[HSE06+D3(BJ)//r²SCAN+rVV10] Bi_4/Si(100)-p(2×2), clean, asymmetric dimers, lowest form found, unreacted with the surface (remark: the same calculation in r2SCAN+rVV10 missed its lab check): Eb = [n E_adatom/slab − E_cluster/slab − (n − 1) E_slab]/n = 0.61 eV, mean adsorption energy per atom relative to free atoms (positive = exothermic) = 3.45 eV, energy required to break up into separate 2- and 2-atom clusters on the surface = -0.57 eV
[HSE06 on r²SCAN+rVV10 geometries] Zn/Zr co-substituted wurtzite GaN with cation-site fractions of 16.7% Zn and 16.7% Zr, (0001) film at +2% biaxial strain, one quasi-random Ga32Zn8Zr8N48 cell, lowest unconstrained path found for polarization reversal in 48 formula units (remark: not checked against measurements): activation barrier for ferroelectric switching = 77.1 meV per formula unit
[DFT-r2SCAN] amorphous phase of In-Ga-Zn-O with 2:3:1 cation stoichiometry, O atom (bonded to 2 In and 2 Ga; 3.84 Å from the defect) at interstitial H (charge -1; as a hydroxyl; nearest metals In at 2.6 Å, Ga at 2.8 Å, In at 2.9 Å, Ga at 3.0 Å and In at 3.1 Å) (remark: not checked against measurements; a learned potential made the glass; metals trap two of the electrons, and in HSE06 such forms are almost never as stable as charge +1; includes a lasting rearrangement of the glass; without the cell's charged background, about 0.2 eV higher per unit of positive charge; with the core hole its sign may differ): initial-state contribution to the O 1s binding energy shift from the average over O atoms in the defect-free film = 0.42 eV, initial-state contribution to the O 1s binding energy shift, referenced to the same atom with no defect present = 0.17 eV
[HSE06 on r²SCAN geometries] amorphous In-Ga oxide (In:Ga = 1:5), Ga atom (bonded to 4 O; 3.65 Å from the defect) at an O vacancy (charge 0; the missing O was bonded to 1 In and 2 Ga; nearest metals Ga at 1.5 Å, Ga at 1.7 Å, In at 2.2 Å, Ga at 3.5 Å and Ga at 3.6 Å) (remark: such values missed their lab check; a learned potential made the glass): ⁷¹Ga quadrupolar coupling constant C_Q = -9.4 MHz
[RPBE//r²SCAN+rVV10] otherwise chlorine-terminated Ge(001) 2x1 surface, reaction BCl3(g) → BCl2* + Cl* (dissociative adsorption) at the two atoms of one dimer (bare Ge and bare Ge), 2.56 nm² cell (remark: not checked against measurements): precursor-state adsorption energy before reaction (negative = bound) = 0.26 eV, reaction energy with the separated reactants as the zero of energy, to the product = 0.06 eV
[r²SCAN on HSE06 geometries] zinc blende InP, P-site Ga (GaP), charge +3, spin 1/2, about Cs symmetry, nucleus: P with 4 In at 2.56 to 2.59 Å, 3.21 Å from the atom with the most spin, mean of 2 alike (remark: this charge is never the stable one): atomic spin population (Voronoi partitioning) = 0.086 electrons
[LAK on r²SCAN geometries] amorphous Ga-Zn oxide (Ga:Zn = 2:1), O atom (bonded to 2 Ga and 1 Zn; 2.43 Å from the defect) at an O vacancy with one H 2.0 Å away (charge -1; as H on metal; the missing O was bonded to 2 Ga and 2 Zn; the metals nearest to the vacant site are Ga at 1.5 Å, Zn at 1.6 Å, Ga at 2.0 Å, Zn at 2.7 Å and Zn at 2.8 Å) (remark: such values missed their lab check; a learned potential made the glass; metals trap two of the electrons): oxygen-17 quadrupolar coupling C_Q = -2.59 MHz
[HSE06 on r²SCAN geometries] amorphous phase of In-Ga-Zn-O with 2:1:3 cation stoichiometry, Zn atom (bonded to 4 O; 2.37 Å from the defect) at interstitial H (charge -1; as a hydroxyl; nearest metals Zn at 2.3 Å, Zn at 2.4 Å, Zn at 2.5 Å, Zn at 2.6 Å and In at 2.8 Å) (remark: such values missed their lab check; a learned potential made the glass; metals trap two of the electrons, and in HSE06 such forms are almost never as stable as charge +1; includes a lasting rearrangement of the glass): ⁶⁷Zn quadrupolar coupling constant C_Q = 25.4 MHz
[ωB97M-V//r²SCAN+rVV10] fluorinated (1̄11) surface of monoclinic HfO₂ with 18.3 F atoms per nm², ligand transfer F* + SiHCl(CH3)2 → H* + SiFCl(CH3)2, which hands H to a top Hf atom (originally bonded to 5 F and 3 O), 1.31 nm² cell (remark: not checked against measurements; the starting site has a lower form; the surface is metastable, as it has a lower form): adsorption energy of the unreacted molecule (negative = exothermic) = -0.67 eV, reaction energy from the separated reactants to the adsorbed products, before desorption = 0.19 eV, energy of the separated products relative to the separated reactants, in the most stable surface configuration found = 0.45 eV
[BEEF-vdW on rev-vdW-DF2 geometries] uncoated rutile-phase GeO₂(110), ordered monolayer of the sulfonic acid C10H5F17O3S (R-SO3H → RSO3* + H*, R = 1H,1H,2H,2H-perfluorodecyl, H* on a surface anion), 2.24 molecules per nm², 2 per cell (remark: this kind of calculation missed its lab check; sensitive to the slab's thickness; such changes were mostly too negative): ΔΦ (vacuum level shift, no band bending) = -0.84 eV
[rev-vdW-DF2] hydroxylated α-cristobalite SiO₂(101) (single silanols, 4.9 OH/nm²), band of the antisymmetric C-H stretch of CH3 bonded to C (2 modes per cell) at the reacting site before the step O-Hf(NEtMe)(OH)2* + H2O → O-Hf(OH)3* + HNEtMe (earlier: Hf(NEtMe)4 binds at O-H and loses NEtMe as HNEtMe, then H2O replaces the grafted group's NEtMe with OH, releasing HNEtMe (twice)), 1.6 nm² cell (remark: such values missed their lab check in r2SCAN+rVV10): intensity-weighted band center in the harmonic approximation = 3012 cm-1
[HSE06+rVV10 on r²SCAN+rVV10 geometries] Nb adatom on a free-standing 1T-PtSe₂ monolayer with a nearest-neighbour Se divacancy across the layer, one vacancy in the top and one in the bottom face, where it lands, in a periodic sheet of 46 atoms: E_HOMO vs. vacuum level on the side with the atom = -5.55 eV, LUMO level, with the atom-side vacuum level as zero = -4.71 eV
[PBEsol on HSE06 geometries] 4H-SiC (P63mc), S on C's site next to S on C's site, 4H polytype, charge +1, spin 1/2, on the hexagonal site of C and the quasi-cubic site of C, about Cs symmetry, nucleus: S with 4 Si at 2.17 to 2.55 Å, part of the defect, 3.36 Å from the atom with the most spin (remark: the isotropic part lacks core polarization): A_iso(³³S) = 4.93 MHz, ³³S axial hyperfine coupling constant b (where A∥ = a + 2b) = 0.12 MHz
[r²SCAN + one-dimensional multiphonon theory with HSE06 coupling] bixbyite In₂O₃ (#206), In-site Zn (ZnIn), on the In site with 6 O neighbours at a mean 2.19 Å, net spin 1 μB at charge 0 and 0 μB at charge -1, in a metastable form at charge 0 (remark: the same atoms are lower as another defect; other routes probably dominate; such values missed their lab check badly, and real capture can be far faster): direct multiphonon electron capture cross-section at 300 K, charge state 0 = 1.9e-21 cm²
[DFT-r2SCAN] AlAs (F-43m) with Zn on 6.25% of the Al sites (1.4×10²¹ cm⁻³), periodic array of neutral dopants, at the undoped r2SCAN lattice, no spin-orbit coupling (remark: not checked against measurements): ratio of free-hole concentration to dopant concentration = 1
[harmonic transition-state theory on RPBE//rev-vdW-DF2] reaction Al(CH₃)₃* → Al(CH₃)₂* + CH₃* on the Al/Co termination of CoAl(110) precovered by PF₃ at 3.3 per nm², 0.91 nm² cell (remark: it may split as it lands; no saddle, as the path falls straight to the products; DFT didn't follow the whole path; the reactant is unbound in this method, so this means little): log₁₀ of the forward rate constant kf (s⁻¹) at 200 °C = 12.8, log₁₀ of the forward rate constant kf (s⁻¹) at 300 °C = 12.9, log₁₀ of the forward rate constant kf (s⁻¹) at 400 °C = 12.9